DFT results

## SnSTe (space group R-3m)
HSE06 results
remark: doubtful: it includes the strain energy of another functional's geometry
ΔE relative to P2/m: 56.92 meV atom⁻¹

## CoAsO4 (space group Pnc2)
mBEEF results
remark: doubtful: it includes the strain energy of another functional's geometry
ΔE relative to P2/m: 32.52 meV atom⁻¹